DFT results

Task: estimate the LAK on r2SCAN geometries result for a Zn atom (neighbours O at 1.92, 1.94, 1.95 and 2.25 Å; H at 1.78 Å; nearest metal Zn at 2.92 Å; 1.78 Å from the defect) at interstitial H (charge 0; as H on metal; nearest metals Zn at 1.8 Å, Zn at 1.8 Å, In at 2.7 Å, Ga at 2.9 Å and In at 3.1 Å) in low-density non-crystalline InGaZnO₄ (mass density 4.75 g/cm³) (remark: a learned potential made the glass; the structure isn't a minimum in HSE06; the isotropic part lacks core polarization; this form is never the stable one in HSE06).
Answer: isotropic ⁶⁷Zn hyperfine coupling -59.1 MHz, principal ⁶⁷Zn hyperfine value (smallest in size) -48.6 MHz, principal ⁶⁷Zn hyperfine value (middle in size) -50.0 MHz and principal ⁶⁷Zn hyperfine value (largest in size) -78.8 MHz